- Na2Mn2SnS6 [C2/m], 119Sn Mössbauer spectrum: r2SCAN isomer shift (IS) at the Sn site relative to CaSnO3 or SnO2 1.14 mm/s, electric quadrupole splitting at the tin nucleus -0.87 mm/s, EFG V_zz (Sn) 10.4 ×10²¹ V/m², electric field gradient asymmetry η at the tin nucleus 0.20